DFT results

compound  symmetry  case  theory  remark  result
CaTl2Br4  C2/m  (001) surface, 15.8 Å film  r2SCAN+SOC  -  ionization energy 6.41 eV
monoclinic MoW<sub>3</sub>SSe<sub>7</sub>  No. 8  neutral vacant tungsten site (next to 6 Se), 24-atom cell, from the pure elements  rev-vdW-DF2  -  E<sub>form</sub> 4.43 eV
cubic MgCa<sub>3</sub>Sr  No. 221  lithium at the magnesium position, 1 in 6  PET-OMat-S (machine-learned potential)  -  substitutional energy 0.21 eV
orthorhombic MoW<sub>2</sub>NbB<sub>4</sub>  No. 38  gallium at the boron position (site 1 of 3), 1 in 12  r2SCAN meta-GGA  doubtful: two programs disagree under PBEsol  mean distance between the dopant and its 2 nearest neighbours 2.097 angstrom